Simulation summary

- rocksalt YAs: PET-MAD-S 1.6 (machine-learned potential) Voigt–Reuss–Hill shear modulus 52.70 GPa, E_VRH 128.2 GPa, single-crystal elastic constant C11 180.3 GPa, single-crystal elastic constant C12 23.00 GPa, single-crystal elastic constant C44 40.09 GPa, Voigt-Reuss-Hill Poisson ratio ν_VRH 0.217
- gamma-ZrH (P42/mmc), (001) in-plane biaxial strain of +1.6%, no out-of-plane cell relaxation: GGA-PBEsol lowest Γ-point phonon frequency excluding acoustic modes (imaginary reported as negative) 141.2 cm⁻¹